## reaction Ti(CH3CH(CH3)O)4* → Ti(CH3CH(CH3)O)3(CH3C(CH3)O)* + H* on Si-terminated C54-TiSi2(111) precovered with 17.6 Ti per nm², 1.82 nm² cell
rev-vdW-DF2 results
remark: this method missed its lab check on clean surfaces' barriers; an adsorbed state may be short-lived; the surface itself rearranges; only an estimate, as no saddle converged
E_a from the adsorbed reactant: 0.41 eV

## amorphous In2O3, 108 O atoms, defect-free, quenched sample 5
DFT-r2SCAN results
remark: not checked against measurements; a learned potential made the glass
initial-state σ(ΔE_B) of O 1s across atoms: 0.31 eV
min. O 1s ΔE_B (initial state, vs. mean): -0.77 eV
maximum initial-state O 1s binding-energy shift relative to the mean over these atoms: 0.71 eV

## near-interface O vacancy in polar-face SiO2/4H-SiC interface model 3, 1.9 Å into the amorphous SiO2 from interface 1, the Si face, (0001), of 4H-SiC against SiO2, total charge 0, reaction: Si-Si + H2 → Si-H + H-Si
DFT-HSE06 results
remark: one path at one site in one model; the reactants have a lower arrangement; not checked against measurements
E_a,fwd: 1.79 eV
energy change of the reaction (products minus reactants): -0.85 eV

## AbC CaB-stacked SnSSe on SnSe2, with SnSSe ordered Se-Sn-S from the bottom, sites lettered from the bottom, anions in capitals, strained to a common lattice
HSE06-D3(BJ) on r²SCAN+rVV10 geometries results
remark: not checked against measurements; sensitive to the layer spacing, which this method didn't relax
E_rel (reference: AbC AbC stacking): 132.02 meV per unit cell